DFT results

formula, symmetry, system, method, remark, result, measured
zincblende ZnO with 2.08% Zr and 2.08% charge-compensating vacancies on the cation sublattice, -, "0 GPa, Zn46ZrO48 quasirandom supercell, single configuration", r2SCAN+rVV10, not checked against measurements, unit-cell dimension a 4.549 Å, -
"AlN:Ti,C (rock salt, Ti cation fraction 8.33%, C anion fraction 8.33%)", -, "0 GPa, Al44Ti4C4N44 quasirandom supercell, single configuration", PBEsol, not checked against measurements, unit-cell dimension a 4.080 Å, -
Y2O3, Ia-3, bixbyite-type structure, r2SCAN, -, length of lattice vector a 10.613 Å, "a = 10.6 Å (bixbyite, phase in directionally solidified NiO-Y2O3 eutectic, X-ray diffraction)"
"Zr-substituted ZnO in the rocksalt structure (cation-site occupancy: 4.17% Zr, 4.17% compensating vacancies)", -, "0 GPa, Zn44Zr2O48 quasirandom supercell, single configuration", PBEsol, not checked against measurements, unit-cell dimension a 4.273 Å, -
perovskite SrTiO3 with 1 Bi for Sr and 1 Sc for Ti in 8 formula units, -, "one quasi-random cell, stress-free, space group R3, pseudocubic axes a ≤ b ≤ c", r2SCAN+rVV10, not checked against measurements, length of lattice vector a 3.926 Å; b 3.926 Å; length of lattice vector c 3.926 Å; V per formula unit 60.50 Å^3; average bond angle at the anions bridging octahedra 165.2 deg; greatest deviation of any interaxial angle from 90° 0.1 deg, -
layered hexagonal (held flat) AlN with Mg on 8.33% of the cation sites and Hf on 8.33% of the cation sites, -, "clamped to the wurtzite phase's (0001) plane at 0% biaxial strain, one quasi-random Al40Mg4Hf4N48 cell", r2SCAN, not checked against measurements, unit-cell dimension a 3.175 Å; unit-cell dimension along the c axis 4.488 Å, -
perovskite-type SrTiO3/SrZrO3 superlattice with (110) interfaces, -, "stress-free P21 phase, 1 cation planes alternating with 3, pseudocubic frame with a ≤ b", LDA, not checked against measurements, length of lattice vector a 4.003 Å; b 4.003 Å; length of lattice vector c 4.033 Å; V per formula unit 64.63 Å^3; average bond angle at the anions bridging octahedra 156.8 deg; greatest deviation of any interaxial angle from 90° 0.3 deg, -
perovskite-type BaTiO3 in which lanthanum replaces 4 of the barium atoms and scandium replaces 4 of the titanium atoms in 8 formula units, -, "single SQS, fully relaxed, space group Cc, pseudocubic a ≤ b ≤ c", r2SCAN+rVV10, not checked against measurements, length of lattice vector a 4.011 Å; b 4.011 Å; length of lattice vector c 4.038 Å; V per formula unit 64.97 Å^3; average bond angle at the anions bridging octahedra 163.3 deg; greatest deviation of any interaxial angle from 90° 0.3 deg, -
"calcium and silicon co-doped zinc blende Al0.67Sc0.33N, 8.33 at.% Ca and 8.33 at.% Si on the cation sublattice", -, "0 GPa, Al24Sc16Si4Ca4N48 quasirandom supercell, single configuration", r2SCAN, not checked against measurements, unit-cell dimension a 4.587 Å, -
rutile-phase TiO2 containing 1 Sr in place of Ti and 1 vacant O site per 12 formula units, -, "lowest-energy configuration in the search, zero-stress geometry, symmetry P1, a ≤ b along the parent rutile axes", r2SCAN+rVV10, not checked against measurements; the rutile cell is probably only metastable; the rutile cell is partly reconstructed; the rutile cell can't hold a distortion that may lower it, length of lattice vector a 4.566 Å; b 4.693 Å; length of lattice vector c 2.991 Å; V per formula unit 32.03 Å^3; greatest deviation of any interaxial angle from 90° 1.5 deg, -
polar orthorhombic (Pca21) ZrO2 with Y on 6.25% of the cation sites and V on 6.25% of the cation sites, -, "stress-free, one quasi-random Zr28Y2V2O64 cell", r2SCAN+rVV10, not checked against measurements, unit-cell dimension a 5.311 Å; lattice parameter b 5.065 Å; unit-cell dimension along the c axis 5.095 Å, -
layered hexagonal (held flat) AlN with Be on 12.5% of the cation sites and Sn on 12.5% of the cation sites, -, "stress-free, one quasi-random Al36Be6Sn6N48 cell", LDA, not checked against measurements, unit-cell dimension a 3.270 Å; unit-cell dimension along the c axis 4.302 Å, -
"beryllium and tin co-doped zinc blende AlN, 4.17 at.% Be and 4.17 at.% Sn on the cation sublattice", -, "0 GPa, Al44Be2Sn2N48 quasirandom supercell, single configuration", r2SCAN+rVV10, not checked against measurements, unit-cell dimension a 4.375 Å, -
perovskite-type SrTiO3 in which bismuth replaces 4 of the strontium atoms and scandium replaces 4 of the titanium atoms in 8 formula units, -, "single SQS, fully relaxed, space group Cc, pseudocubic a ≤ b ≤ c", LDA, not checked against measurements, length of lattice vector a 3.926 Å; b 3.949 Å; length of lattice vector c 3.949 Å; V per formula unit 61.22 Å^3; average bond angle at the anions bridging octahedra 156.7 deg; greatest deviation of any interaxial angle from 90° 0.2 deg, -
Be-alloyed rock-salt MgO containing 4 Be in place of Mg per 16 formula units, -, "one quasi-random cell, (001) film clamped to the lattice of VN, space group P1, pseudocubic axes a ≤ b", LDA, not checked against measurements; the film keeps a shear from its dopants' order, length of lattice vector a 4.035 Å; b 4.037 Å; length of lattice vector c 4.197 Å, -
polar orthorhombic (Pca21) HfO2 with La on 6.25% of the cation sites and P on 6.25% of the cation sites, -, "stress-free, one quasi-random Hf28La2P2O64 cell", LDA, not checked against measurements; the polar phase is strongly distorted, unit-cell dimension a 5.216 Å; lattice parameter b 5.035 Å; unit-cell dimension along the c axis 5.076 Å, -
"Mg/Sn co-substituted GaN in the layered hexagonal phase, kept flat, with cation-site fractions of 8.33% and 8.33%, respectively", -, "0 GPa, Ga40Mg4Sn4N48 quasirandom supercell, single configuration", r2SCAN+rVV10, not checked against measurements, unit-cell dimension a 3.352 Å; unit-cell dimension along the c axis 4.685 Å, -
rutile TiO2 with 3 V for Ti and 1 Li for Ti in 16 formula units, -, "lowest arrangement found, stress-free, space group P1, the ideal rutile cell's axes a ≤ b", PBEsol, not checked against measurements, length of lattice vector a 4.595 Å; b 4.596 Å; length of lattice vector c 2.925 Å; V per formula unit 30.88 Å^3; greatest deviation of any interaxial angle from 90° 0.7 deg, -
Ruddlesden-Popper Sr4Ti3O10 with 1 K for Sr and 1 Ta for Ti in 2 formula units, -, "lowest arrangement found, stress-free, space group C2, the ideal Ruddlesden-Popper cell's axes a ≤ b", PBEsol, not checked against measurements, length of lattice vector a 3.885 Å; b 3.886 Å; length of lattice vector c 28.496 Å; V per formula unit 215.13 Å^3; average bond angle at the anions bridging octahedra 170.4 deg, -
"ZrO2 (polar orthorhombic, No. 29) doped with Y on 6.25% of cation sites and H on 3.12% of anion sites", -, "0 GPa, Zr30Y2O62H2 quasirandom supercell, single configuration", HSE06, not checked against measurements, unit-cell dimension a 5.275 Å; lattice parameter b 5.070 Å; unit-cell dimension along the c axis 5.103 Å, -
"zinc and zirconium co-doped zinc blende Al0.75Sc0.25N, 4.17 at.% Zn and 4.17 at.% Zr on the cation sublattice", -, "0 GPa, Al32Sc12Zr2Zn2N48 quasirandom supercell, single configuration", PBEsol, not checked against measurements, unit-cell dimension a 4.526 Å, -
"La-substituted ZnO in the rocksalt structure (cation-site occupancy: 8.33% La, 4.17% compensating vacancies)", -, "0 GPa, Zn42La4O48 quasirandom supercell, single configuration", PBEsol, not checked against measurements, unit-cell dimension a 4.368 Å, -
rocksalt-structured AlN with 4.17% of its cation sites taken by B and 4.17% by La, -, "0 GPa, Al44B2La2N48 quasirandom supercell, single configuration", r2SCAN, not checked against measurements, unit-cell dimension a 4.133 Å, -
"La-doped layered hexagonal Zn0.67Mg0.33O with charge-compensating cation vacancies (La on 4.17%, vacancies on 2.08% of cation sites), layers held flat", -, "0 GPa, Zn29Mg16La2O48 quasirandom supercell, single configuration", LDA, not checked against measurements, unit-cell dimension a 3.436 Å; unit-cell dimension along the c axis 4.349 Å, -